Simulation summary

hybrid DFT (HSE06) predicts that interstitial H in the HfO2/Si(001) interface region (0.6 Å into the a-HfO2 layer from interface 2 with the lower (001) face of Si, bonds to 1 O when charged +1, to 1 Si when charged -1) (remark: one site in one model) has a net spin moment (charge state -1) of 0.00 μB, a length of the H atom's shortest bond, to Si (charge state -1) of 1.494 Å and an intrinsic atomic orbital (IAO) charge of the H atom (charge state -1) of -0.09 e.

transition-state theory on ωB97M-V//r2SCAN+rVV10 gives the ligand transfer F* + Ga(NMe2)3 → NMe2* + GaF(NMe2)2, which hands NMe2 to a top Al atom (originally bonded to 2 O and 2 F) on F-covered amorphous Al2O3 (7.2 F atoms/nm²) (1.11 nm² surface cell) (remark: r2SCAN+rVV10 missed its lab check on barriers; a higher saddle may lie on the way; one patch of a glass that a learned potential made; the products lie above the transition state; the surface is metastable, as it has a lower form) a log10 of the rate constant of crossing the barrier in s⁻¹ (from the adsorbed state, 150 °C) of -1.8, a log10 of the rate constant of crossing the barrier in s⁻¹ (from the adsorbed state, 250 °C) of 0.7 and a log10 of the rate constant of crossing the barrier in s⁻¹ (from the adsorbed state, 350 °C) of 2.4.

hybrid DFT (HSE06) predicts that O_i in cubic Y2O3 (overall spin moment 0 μB when the defect charge is +2, 1 μB when it is +1) (remark: the carrier changes its orbital on the way; one vibration describes it poorly; the host also self-traps holes; such barriers missed their lab check, and real ones can be far lower) has a classical capture barrier from the configuration-coordinate curves (hole capture at charge +1) of 1.64 eV.

r2SCAN-D4/SMD//B3LYP-D4 gives the aqueous cleavage of the Sn-O bond of Sn(OH)3-OSn(OH)2CH3 (a cluster model of a tin-oxo resist) by HF with H3O⁺ (microsolvated by 3 additional H2O, c(preassociated etchant) = 1 mol/L, entering ligand first adds to the metal center) (remark: this method missed its lab check; the change with temperature is unreliable; the metal has fewer neighbors than in many solids, so may react far more easily than its film; the metal may hold too few waters; ωB97M-V's barriers on metals are below measured ones; forms with a further bridge, which can be much lower, were left out) a log10 of the Eyring rate per bond in s⁻¹ (80 °C, 1 mol/L of preassociated etchant) of 5.5.

r2SCAN ΔSCF on r2SCAN+rVV10 geometries gives a C atom (in C2H5Zn; bonded to 3 H and C) of the adsorbed product of the step O-H* + ZnEt2 → O-ZnEt* + C2H6 on hydroxylated m-HfO2(-111) termination (per nm²: 2.3 terminal OH, 2.3 μ-OH, 2.3 H2O) (adsorbate coverage of 0.76 per nm²) (remark: not checked against measurements; the product may have lower forms) a core-level C 1s binding-energy shift (relative to C bonded to 3 H and C in gaseous ZnEt2) of -0.91 eV, an initial-state part of the C 1s shift (relative to C bonded to 3 H and C in gaseous ZnEt2) of 0.34 eV and a final-state (screening) part of the C 1s shift (relative to C bonded to 3 H and C in gaseous ZnEt2) of -1.25 eV.

DFT (r2SCAN) gives a Zn atom (bonded to 4 O; 2.60 Å from the defect) at an O vacancy (charge +2; the missing O was bonded to 4 Zn; nearest metals Zn at 2.2 Å, Zn at 2.5 Å, Zn at 2.6 Å, Ga at 3.3 Å and Ga at 3.6 Å) in amorphous 1:1:2 indium-gallium-zinc oxide (remark: not checked against measurements; a learned potential made the glass; without the cell's charged background, about 0.2 eV higher per unit of positive charge; with the core hole its sign may differ) an initial-state Zn 1s binding-energy shift (relative to its element's mean in the defect-free film) of 0.14 eV and an initial-state Zn 1s binding-energy shift (relative to the same atom without the defect) of 0.06 eV.

hybrid DFT (HSE06) predicts that the (N_O + In_Zn) complex in wurtzite ZnO (most stable configuration of each charge state) (remark: not checked against measurements) has a lowest principal value of the elastic dipole (positive if it expands the crystal) (charge 0) of 6.5 eV, a middle principal value of the elastic dipole (positive if it expands the crystal) (charge 0) of 7.1 eV and a highest principal value of the elastic dipole (positive if it expands the crystal) (charge 0) of 7.1 eV.

hybrid DFT (HSE06) predicts that the (Si_Ga + Mn_Ga) complex in alpha-GaN (Q = 0, S = 5/2, point group ~Cs) has a net spin on all the Ga atoms of 0.10 electrons, a net spin on all the Mn atoms of 4.57 electrons, a net spin on all the N atoms of 0.31 electrons and a net spin on all the Si atoms of 0.01 electrons.